{"formula": "alpha-quartz SiO2", "sg": "#154", "case": "vacancy on the O sublattice (V_O), charge -1, spin 1/2, about C1 symmetry, nucleus: O with 2 Si at 1.58 to 1.70 Å, 1.7 Å from the atom with the most spin", "xc": "HSE06", "remark": "a lower, rearranged state exists", "p-projected spin magnetization within the atom's PAW sphere [electrons]": 0.041}